GdYBr₆ in C2, isolated sheet, 2-layer-thick film by PBE+D3(BJ) -> largest local spin magnetic moment μ_spin 6.765 Bohr magnetons